* hexagonal Li3As (space group #194): LC-ωPBE calculated widest band gap in the vicinity of the Fermi level 5.181 eV, calculated energy gap between occupied and unoccupied states 5.181 eV